1. IGZO (InGaZnO4) (#10), O_i–Al_Ga center, Ga and Zn ordered in rows, charge -2, atom: O with 1 Ga at 1.87 Å, 3 Zn at 1.98 to 2.15 Å and 1 O at 2.42 Å, part of the defect: HSE06 ΔSCF on r2SCAN geometries (remark: such values missed their lab check) core-level O 1s binding-energy shift (relative to the mean over O's sites in the perfect crystal) -2.20 eV